According to PBEsol, silver at the Σ11 (113)[1-10] symmetric tilt boundary of body-centered cubic Mo (one solute per 0.99 nm² of boundary area) (remark: the same calculation in r2SCAN missed its lab check) has a minimum segregation energy over all sites, relative to a substitutional site in bulk Mo (negative if bound) of -1.32 eV.